First-principles data

## amorphous SiO2 with 2.1 OSiMe3 and 2.1 OH per nm², C atom (in C2H4O; bonded to H, O and C, and to C of the surface) of reacted MeCHO (turned into C3H7O (with CH3 from the slab, on Si)), coverage 0.69 per nm²
PBEsol ΔSCF on r2SCAN+rVV10 geometries results
remark: not checked against measurements; one small patch, and a learned potential made the glass; the surface is metastable, as it has a lower form; other products may be lower
core-level C 1s binding-energy shift (relative to C bonded to H, O and C in gaseous MeCHO): -2.72 eV

## SiO2 on 4H-SiC(0001) and (000-1), C atom (bonded to 3 Si at 1.86 to 1.95 Å and 1 P at 1.89 Å; bonded to the added P; 1.4 Å into the 4H-SiC from the interface at the Si face (0001) of 4H-SiC) at a Si dangling bond (backed by three C) with P in place of the Si (charge 0; 0.6 Å into the 4H-SiC from the interface at the Si face (0001) of 4H-SiC) in a stack
HSE06 ΔSCF results
remark: atoms' shifts narrowly missed their lab check; one small model of the interface
C 1s binding energy shift with respect to the same atom without the defect: 0.42 eV

## bare zinc-blende ZnS(110), C atom (bonded to 3 H and C) of intact adsorbed EtSH, 0.82 nm⁻² coverage
HSE06 ΔSCF on r2SCAN+rVV10 geometries results
remark: not checked against measurements
E_b(C 1s) − E_b(1s of C bonded to 3 H and C in gaseous EtSH): -0.32 eV

## clean Ir(111), C atom (bonded to 3 C) of intact adsorbed (1,5-cyclooctadiene)(ethylcyclopentadienyl)iridium, 0.63 nm⁻² coverage
r2SCAN ΔSCF on r2SCAN+rVV10 geometries results
remark: not checked against measurements; partly dissociated, with a bond stretched by over 18%; a charge-transfer final state, so the main line may lie higher
core-level C 1s binding-energy shift (relative to C bonded to 3 C and Ir in gaseous Ir(EtCp)(cod), after adding the adsorbate-free surface's work function): -1.31 eV
final-state (screening) part of the C 1s shift (relative to C bonded to 3 C and Ir in gaseous Ir(EtCp)(cod), after adding the adsorbate-free surface's work function): -2.60 eV

## amorphous InGaZnO4 with 6.9 OH groups/nm², C atom (in C6H18HfN3; bonded to 3 H and N; C-N 1.47 Å) of the adsorbed product of the step O-H* + Hf(NMe2)4 → O-Hf(NMe2)3* + HNMe2, 0.86 nm⁻² coverage
r2SCAN ΔSCF on r2SCAN+rVV10 geometries results
remark: not checked against measurements; one small patch, and a learned potential made the glass; the surface is metastable, as it has a lower form; the product may have lower forms
core-level shift of C 1s, referenced to C bonded to 3 H and N in isolated Hf(NMe2)4, mean of 8 such atoms: -0.14 eV
initial-state effect on the C 1s CLBE shift, referenced to C bonded to 3 H and N in Hf(NMe2)4 vapor, mean over 8 such atoms: 0.76 eV
C 1s CLS final-state contribution (ref. C bonded to 3 H and N, gaseous Hf(NMe2)4, mean over 8 such atoms): -0.90 eV

## hydroxylated α-Al2O3(1-102), with 4.1 terminal OH and 4.1 bridging OH per nm², C atom (bonded to 2 C and N) of intact adsorbed aniline, coverage 0.82 per nm²
PBEsol ΔSCF on r2SCAN+rVV10 geometries results
remark: not checked against measurements
C 1s BE shift from C bonded to N and 2 C in aniline vapor: -0.52 eV

## gaseous cyclopentadiene (CpH), C atom (bonded to H and 2 C; C-C 1.35 to 1.49 Å; one of 2 alike), isolated molecule
CCSD(T) with a fixed core hole on r2SCAN+rVV10 geometries results
ΔBE(C 1s) vs. gas-phase CH4 (reference C bonded to 4 H): -0.72 eV

## bare Al(111), C atom (in C11H10Co2O5; bonded to 2 C and 2 Co) of the adsorbed product of the step CCTBA → CO* + C11H10Co2O5* (CCTBA dissociates at its Co-C bond), coverage 0.91 per nm²
PBEsol ΔSCF on r2SCAN+rVV10 geometries results
remark: not checked against measurements; the product may have lower forms; a charge-transfer final state, so the main line may lie higher
core-level C 1s binding-energy shift (relative to C bonded to 2 C and 2 Co in gaseous CCTBA, after adding the adsorbate-free surface's work function): -1.99 eV

## bare C54-TiSi2(001), C atom (bonded to 3 H and Si; one of 3 alike) of intact adsorbed SiMe3(NMe2), coverage 0.64 per nm²
PBEsol ΔSCF on r2SCAN+rVV10 geometries results
remark: not checked against measurements; the thin slab distorts; the surface is metastable, as it has a lower form; a bond of the surface opens; the hole is probably overscreened in this small cell; a charge-transfer final state, so the main line may lie higher
core-level C 1s binding-energy shift (relative to C bonded to 3 H and Si in gaseous SiMe3(NMe2), after adding the adsorbate-free surface's work function): -0.41 eV

## clean W(110), C atom (bonded to 2 H and C, and to 3 W of the surface) of intact adsorbed C2H4, 0.88 nm⁻² coverage
r2SCAN ΔSCF on r2SCAN+rVV10 geometries results
remark: not checked against measurements
C 1s binding energy shift with respect to C bound to 2 H and another C in gaseous C2H4 (adsorbate-free surface's work function added): -1.37 eV
C 1s XPS shift, initial-state part (ref. C bonded to 2 H and 1 C in C2H4 gas, Φ of adsorbate-free surface added): 2.27 eV
final-state part of ΔBE(C 1s) vs. C bonded to 2 H and C in C2H4(g) (work function Φ of the adsorbate-free surface added): -3.64 eV

## Si(100)-(2×1) with the dangling bond of every dimer atom saturated by one F, C atom (in C5H2F6O2; bonded to O and 2 C, and to Si of the surface) of reacted hexafluoroacetylacetone (enol) (inserted into a surface Si-Si bond), 0.85 nm⁻² coverage
PBEsol ΔSCF on r2SCAN+rVV10 geometries results
remark: not checked against measurements; other products may be lower
C 1s core-level shift (CLS) with respect to the C atom of the free Hhfac molecule that is bonded to O and 2 C and lies 1.31, 1.36 and 1.52 Å from its heavy neighbours: -1.49 eV

## TiN(100) (clean surface), C atom (in C4H10Ga; bonded to 2 H, C and Ga; one of 2 alike) of the adsorbed product of the step GaEt3 → GaEt2* + Et*, 0.86 nm⁻² coverage
RPBE ΔSCF on r2SCAN+rVV10 geometries results
remark: not checked against measurements; the product may have lower forms
core-level C 1s binding-energy shift (relative to C bonded to 2 H, C and Ga in gaseous GaEt3, after adding the adsorbate-free surface's work function): -2.65 eV

## GaN(0001) with three OH and one H2O per four outermost Ga atoms, one on each, C atom (in C6H8N, which has no bond to the surface; bonded to H and 2 C; one of 5 alike) of reacted aniline (turned into C6H8N (with H from the slab, with no bond to the surface)), 0.95 nm⁻² coverage
r2SCAN ΔSCF on r2SCAN+rVV10 geometries results
remark: not checked against measurements; the slab has an unscreened polarization field; the surface is metastable, as it has a lower form; other products may be lower
carbon 1s core-level binding-energy shift relative to C bonded to H and 2 C in gaseous aniline, a mean over 5 such atoms: 0.33 eV
initial-state part of the C 1s shift (relative to C bonded to H and 2 C in gaseous aniline, a mean over 5 such atoms): 1.10 eV
final-state (screening) part of the C 1s shift (relative to C bonded to H and 2 C in gaseous aniline, a mean over 5 such atoms): -0.77 eV

## clean Ni(111), C atom (in C6H5CoO; bonded to O and Co, and to 3 Ni of the surface) of the adsorbed product of the step CoCp(CO)2 → Co(C5H5)(CO)* + CO*, 1.20 nm⁻² coverage
r2SCAN ΔSCF on r2SCAN+rVV10 geometries results
remark: not checked against measurements; the product may have lower forms
C 1s binding energy plus the adsorbate-free surface's work function, minus the 1s binding energy of C bonded to O and Co in gas-phase CoCp(CO)2: -2.69 eV
initial-state part of the C 1s shift (relative to C bonded to O and Co in gaseous CoCp(CO)2, after adding the adsorbate-free surface's work function): 0.54 eV
final-state (screening) part of the C 1s shift (relative to C bonded to O and Co in gaseous CoCp(CO)2, after adding the adsorbate-free surface's work function): -3.23 eV

## bare m-ZrO2(-111) surface, C atom (bonded to 3 H and C; one of 4 alike) of intact adsorbed SiH3(NiPr2), 0.75 nm⁻² coverage
PBEsol ΔSCF on r2SCAN+rVV10 geometries results
remark: not checked against measurements
C 1s XPS chemical shift referenced to the C atom bonded to C and 3 H in the free SiH3(NiPr2) molecule: -0.81 eV

## adsorbate-free cubic-phase TaN(100) with structural distortion, C atom (bonded to 3 H and N; one of 4 alike) of intact adsorbed Zr(NEtMe)4, 0.65 nm⁻² coverage
r2SCAN ΔSCF on r2SCAN+rVV10 geometries results
remark: not checked against measurements; the thin slab distorts; the surface is metastable, as it has a lower form; the slab is probably too thin, so it may be 0.4 eV off; the hole is probably overscreened in this small cell
core-level C 1s binding-energy shift (relative to C bonded to 3 H and N in gaseous Zr(NEtMe)4, a mean over 4 such atoms, after adding the adsorbate-free surface's work function): -1.07 eV
final-state (screening) part of the C 1s shift (relative to C bonded to 3 H and N in gaseous Zr(NEtMe)4, a mean over 4 such atoms, after adding the adsorbate-free surface's work function): -1.96 eV